Simulation summary

Compound	Space group	Method	Remark	Result	observed
defect chalcopyrite HgGa₂S₄	-	r2SCAN	-	computed band gap 2.05 eV	band gap 2.79 eV (thiogallate, 300 K, indirect, optical)
Ti₄GaAl₅	P4/m, #83	r2SCAN	-	volume 15.8 Å³ per atom	-
HfSn₂	P6₂22, #180	r2SCAN+rVV10	-	volume 22.0 Å³ per atom	-
Zr₃Ni₃Sb₄	I4̄3d, #220	HSE06	-	computed minimum vertical gap between the valence and conduction bands 0.90 eV; ρ_calc 8.40 g/cc; energy relative to the most stable decomposition products -12 meV atom⁻¹	-
Ni₃GeS	Pnma, #62	r2SCAN+rVV10	-	G 37 GPa; E 100 GPa	-
SrSnGeO₅	P1̄, #2	r2SCAN	without LO-TO splitting	highest Γ-point phonon frequency 828 1/cm	-
half-Heusler MgAuSn	-	r2SCAN, from the optical spectrum	-	ω_p,intra 6.78 eV	-
CaPb6Sn2	Immm	PBEsol	-	phonon-limited electrical resistivity at 300 K in the lowest-resistivity direction 56.37 micro-ohm cm; ratio of the largest to the smallest principal resistivity 1.43; electron-phonon resistivity at 77 K in the Ziman approximation 16.02 micro-ohm cm; temperature coefficient of the phonon-limited resistivity at 300 K 0.336 % per K; electron momentum relaxation time at 300 K (Drude model) 2.7 fs; ħω_p (PBEsol) 5.26 eV	-